SrZrO3 (hexagonal, 4H polytype), relaxed to zero stress by GGA-PBEsol (remark: not checked against measurements; the 4H hexagonal cell's phonons weren't tested) → energy above the perovskite phase 592.2 meV per formula unit
α-cristobalite SiO2(101) surface with 4.9 single silanol groups per nm², C atom (in C2H7O2Si; bonded to 3 H and Si; one of 2 alike) of the adsorbed product of the step O-SiMe2(NMe2)* + H2O2 → O-SiMe2(OOH)* + HNMe2 (earlier: SiMe2(NMe2)2 binds at O-H and loses NMe2 as HNMe2), coverage 0.61 × 10¹⁴ cm⁻² by r²SCAN+rVV10 (remark: the product may have lower forms) → C-H bond distance 1.09 angstrom, C-Si bond distance 1.84 angstrom, height along the surface normal, measured from the adsorbate-free slab's topmost heavy atom 2.6 angstrom
amorphous SiBCN with 8% H (modelled as Si28B24N54C8H10), reaction B-C + H2O → B-OH + H-C of one molecule with one B-C bond, at one 1.6 Å bond picked as typical, with the attacked B bonded to 2 N and 1 C, and the leaving C to 4 B at angles of 108°, 118° and 119° to the bond by r²SCAN+rVV10 (remark: this method missed its lab check on reaction energies; the glass is a bond-switching model; this glass's gap and easiest reactions may be those of defects) → overall reaction energy from the free gas molecule and guest-free glass to the product (negative if downhill) 0.37 eV
F on O's site in amorphous In-Zn oxide (In:Zn = 1:1), at an O site originally bonded to Zn at 1.86 Å, Zn at 1.88 Å, In at 2.07 Å by HISS (remark: a learned potential made the glass; not checked against measurements; one site in one model) → charge-state transition level (+/−) under the CBM -0.35 eV
bare Ru(0001) slab, reaction Ru(tmm)(CO)3 → C7H5O3Ru* + H* (by C-H scission; Ru(tmm)(CO)3 = tricarbonyl(trimethylenemethane)ruthenium) at a full inhibitor layer of butylamine (bound by BuNH2 → C4H10N* + ½ H2; 2.5 per nm²), at a gas pressure of 10 Pa, in a 1.57 nm² simulation cell by transition-state theory on r²SCAN+rVV10 (remark: not checked against measurements; assumes that the H is carried off; the inhibitors move aside, over an unknown barrier; with estimated vibrations) → log10(net TOF / s⁻¹) at 150 °C, without competing reactions 3.0, log10(net TOF / s⁻¹) at 250 °C, without competing reactions 2.2, log10(net TOF / s⁻¹) at 350 °C, without competing reactions 1.7
amorphous Al2O3 with 7.2 OH/nm², reaction O-H* + Ru(EtCp)(NC4H4) → O-Ru(EtCp)* + pyrrole (Ru(EtCp)(NC4H4) = (ethylcyclopentadienyl)(pyrrolyl)ruthenium), at a gas pressure of 10 Pa, in a 1.11 nm² simulation cell by transition-state theory on r²SCAN+rVV10 (remark: this method missed its lab check on sticking probabilities; a lower path may exist; one patch of a glass that a learned potential made; the slab has a lower form) → Arrhenius parameter Ea for the rate constant from the adsorbed state at 250 °C 1.82 eV, log10 of the pre-exponential factor for the reaction from the adsorbed state in s⁻¹ at 250 °C 13.8, common logarithm of the forward reaction rate coefficient (per second, from the adsorbed state) at 250 °C -3.7, common logarithm of the rate coefficient for the reverse process (per second) at 250 °C 9.8, log10 of the reaction probability at 250 °C -4.9
fluorine-terminated bixbyite-type In2O3(111) with a F surface density of 3.4 nm⁻², reaction In* + 3 F* + Sn(acac)2(g) → In vacancy + InF2(acac)(g) + SnF(acac)(g) at a top In atom (originally bonded to 3 O and 3 F), A = 1.78 nm² per surface cell by r²SCAN+rVV10 (remark: this method missed its lab check on which materials etch) → overall ΔE per removed atom 5.47 eV
monoclinic zirconium dioxide (P21/c), nearest-neighbor Cl_O–V_Zr pair, lowest-energy configuration for each charge state by DD-r²SCAN (remark: not checked against measurements) → V_rel (q = -1, EF = VBM) 1.0 Å³, Ω_rel for q = -1 with EF at the conduction-band minimum 0.7 Å³, strain derivative of the defect formation energy, dE_f/dε, for biaxial tension in the (001) plane, q = -1, EF at the VBM -98 meV/%, strain derivative of the defect formation energy under uniaxial tension along [100], charge state -1, Fermi level at the VBM -8 meV/%